Computed values

Crystal  Space group  System  Theory  Remark  Defect formation energy [eV]
NbZrTe4  C2/m, monoclinic  neutral Zr-on-Nb antisite defect (ZrNb), 36-atom supercell, elemental reference states  r²SCAN+D3(BJ)  -  -1.71
Sc6GeAs2Te3  P-1, triclinic  neutral Te-on-Sc antisite defect (TeSc) (next to 1 As, 2 Ge and 3 Te), 36-atom supercell, elemental reference states  PET-OMat-S (machine-learned potential)  -  3.17
Bi2AgLiSe4  P2/m, monoclinic  neutral Ag-on-Bi antisite defect (AgBi) (site 1 of 2), 32-atom supercell, elemental reference states  r2SCAN meta-GGA  -  1.37
orthorhombic NiTiSi  Pnma, orthorhombic  neutral Ti vacancy (VTi), 24-atom supercell, elemental reference states  DFT-LDA  doubtful: it includes the strain energy of another functional's geometry  4.07
Zn3AgBa2  Fmmm, orthorhombic  neutral Ba vacancy (VBa) (next to 2 Ag and 10 Zn), 24-atom supercell, elemental reference states  HSE06 hybrid DFT  doubtful: it includes the strain energy of another functional's geometry  1.84
CaPt6B2  P-31m  neutral C interstitial, 27-atom cell, from the pure elements  r2SCAN meta-GGA  -  2.35
SrCsF3  R-3c, rhombohedral  neutral F vacancy (VF), 30-atom supercell, elemental reference states  SevenNet-l3i5+D3(BJ) (machine-learned potential)  -  4.94
Ba2GeTe5  Cm, monoclinic  neutral Ge vacancy (VGe), 32-atom supercell, elemental reference states  r2SCAN meta-GGA  doubtful: it includes the strain energy of another functional's geometry  0.36